DFT results

At the r2SCAN level, ErGa4 (Imma) shows a cell volume per atom of 18 Å³/atom.